Task: estimate the optB88-vdW//rev-vdW-DF2 result for Ti(CH2)Cl3 on Al-terminated gamma-TiAl(110) (remark: the same calculation in rev-vdW-DF2 missed its lab check).
Answer: formation energy (against Ti(s), CH4(g), HCl(g) and H2(g)) -4.92 eV

Q: What does rev-vdW-DF2 give for Ni(111) with adsorbed CH2NH2 (remark: this method missed its lab check)?
A: The formation energy (against CH4(g), NH3(g) and H2(g)) is 0.52 eV.